{"compound": "AgNbO3", "space_group": "R3c", "system": "shells: Ag 4d O 2p", "method": "PBEsol-1/2 on Ag 4d and O 2p", "excess of the least direct gap over the band gap in PBEsol-1/2 on Ag 4d and O 2p [eV]": 0.06}